At the DFT-PBEsol level, Mg6TeS5 (P31m) shows an electron band mass of 0.24 m0.